Benchmark for hexagonal GaTe (P63/mmc)

Lattice constant c: calculated: rVV10 16.89 Å; r2SCAN+rVV10 16.99 Å; PBE+D3(BJ) 16.66 Å; rev-vdW-DF2 16.89 Å; r2SCAN+D3(BJ) 17 Å | expt.: 16.96 Å (GaS type); 16.71 Å (hexagonal, layered)
Lattice constant a: calculated: PBE+D3(BJ) 4.073 Å; r2SCAN+D3(BJ) 4.068 Å; rVV10 4.162 Å; rev-vdW-DF2 4.104 Å; r2SCAN+rVV10 4.068 Å | expt.: 4.06 Å (GaS type); 4.02 Å (hexagonal, layered)